Computed values

Calculations on In2IClBr4 [P1] with LDA (remark: doubtful: it includes the strain energy of another functional's geometry) yield an alloy formation enthalpy from the Cm parent compounds InClBr2 and InIBr2 of 0.789 meV atom⁻¹.